Simulation summary

crystal  system  method  remark  result
Si(100)-2×1 surface with one OH and one H per dimer and all OH groups aligned on one side of the row  reaction O-H* + InMe3 → O-InMe2* + CH4 (first ligand exchange), periodic cell with a 1.18 nm² cross section  HSE06-D3(BJ)//r²SCAN+rVV10 with a CCSD(T) cluster correction  r2SCAN+rVV10 missed its lab check on barriers  activation barrier (from the adsorbed state) 0.80 eV; transition-state energy (relative to the separated reactants) -0.17 eV; reverse barrier (from the adsorbed products) 1.86 eV; overall barrier (largest rise from any state to a later one, desorption included) 0.80 eV
amorphous SiO2 with 4.1 OH per nm²  reaction O-H* + SiH(NMe2)3 → O-SiH(NMe2)2* + HNMe2 (SiH(NMe2)3 = tris(dimethylamino)silane), 1.45 nm² cell  optB88-vdW//r²SCAN+rVV10  r2SCAN+rVV10 missed its lab check on barriers; one patch of a glass that a learned potential made; the slab has a lower form  activation barrier (from the adsorbed state) 0.68 eV; transition-state energy (relative to the separated reactants) -0.82 eV